Calculated properties

| compound | space group | theory | shear modulus [GPa] | E-modulus [GPa] | experimental value |
|---|---|---|---|---|---|
| GaMgLiTe3 | I-42d | r2SCAN+rVV10 | 14 | 36 | - |
| V4TlSe5S3 | Cm | r2SCAN | 13 | 34 | - |
| Ca2Na3SbO6 | Fddd | r2SCAN | 56 | 139 | - |
| manganese mononitride (MnN) | P63/mmc | r2SCAN | 96 | 249 | - |
| IrMgAc3 | Cmcm | r2SCAN+rVV10 | 13 | 35 | - |
| Mg2FeTi3N6 | P2/m | r2SCAN | 156 | 379 | - |
| Mo5ReSbTe7 | P1 | r2SCAN | 19 | 48 | - |
| OI-titania | - | r2SCAN | 120 | 311 | TiO2 (P42/mnm): shear modulus 111.5 GPa (polycrystal, 298 K, density 4250 kg/m3, read from graph); TiO2 (phase not stated): Young's modulus 284.2 GPa (ceramic, pore-free) |
| Fe4N3 | I4/mmm | r2SCAN | 118 | 298 | - |
| Be3SiPS2Cl3 | Fmm2 | r2SCAN+rVV10 | 33 | 79 | - |
| Mo8PdCo7Sr16O48 | P1 | r2SCAN+U | 64 | 169 | - |
| strontium pyroantimonate (Sr2Sb2O7) | Fd-3m | PBEsol | 85 | 212 | - |
| Mg3Y4Si2 | P2/m | r2SCAN | 33 | 82 | - |
| Ni5Mn2O8 | Immm | r2SCAN | 84 | 218 | - |
| In2C3N6 | R-3c | r2SCAN+rVV10 | 29 | 77 | - |
| Pd6TaNa | P4/mmm | r2SCAN | 65 | 169 | - |
| La7Ni8InO16(O2)8 | P1 | r2SCAN+U | 46 | 120 | - |
| PtCaSiO5 | Pbam | r2SCAN | 84 | 217 | - |
| TcMoW2TaO15 | P-1 | r2SCAN | 30 | 71 | - |
| NbMgO3 | R3c | r2SCAN | 86 | 222 | - |
| Ti6TlO4N4 | P-1 | r2SCAN | 45 | 121 | - |
| MgNd2Ge2 | P4/mbm | r2SCAN | 52 | 125 | - |
| Ga2Y | I41/amd | r2SCAN | 56 | 138 | - |
| Li2BiSbO6 | P2221 | r2SCAN | 56 | 141 | - |